{"compound": "single Ni adatom on monolayer MoS2 under 1.5% of biaxial tension", "method": "r2SCAN+rVV10", "shortest adatom–S bond length at the global-minimum site [Å]": 2.11, "vertical distance above the outermost atom of the clean surface, at the minimum-energy site [Å]": 0.94, "Bader charge at the lowest-energy site [e]": 0.42, "adatom local spin magnetic moment, magnitude, by Hirshfeld analysis at the energetically most favorable site [Bohr magnetons]": 0.00}